DFT results

Within DFT-PBE, tetragonal Ta2MoC3 (tantalum molybdenum carbide) (I4/mmm) is found to have a formation energy from the elements of -0.41 eV per atom.
Within DFT-PBE, cubic niobium arsenide (NbAs) (Fm-3m) (remark: doubtful: differences from other cells or methods may come from unequal k-meshes, smearings or other settings) is found to have a formation energy from the elements of -0.22 eV per atom.
Within MACE-MPA-0 (machine-learned potential), AgCu5Al6 (Pmmm) is found to have a formation energy from the elements of -0.13 eV per atom.
Within PET-MAD-S 1.6 (machine-learned potential), rhombohedral Ga5P4As (R3m) is found to have a formation energy from the elements of -0.50 eV per atom.
Within DFT (LDA), K4LiInF8 (C2/m) (remark: doubtful: it includes the strain energy of another functional's geometry) is found to have a formation energy from the elements of -2.91 eV per atom.
Within PET-OMat-S (machine-learned potential), hexagonal Ta2NbC3 (tantalum niobium carbide) (P-62c) is found to have a formation energy from the elements of -0.15 eV per atom.
tetragonal intermetallic RhPtAl2 (P4/mmm) was studied in DFT-r2SCAN (remark: doubtful: it includes the strain energy of another functional's geometry), where its formation energy from the elements equals -1.05 eV per atom.
Within optB88-vdW, GeSb2Te4 (R3m) is found to have a formation energy from the elements of -0.12 eV per atom. In experiments on GeSb2Te4 (layered tetradymite-like, R-3m), the formation enthalpy is -79.14 kJ/mol (298 K, silver-saturated, extrapolated from 455-505 K, EMF of galvanic cells).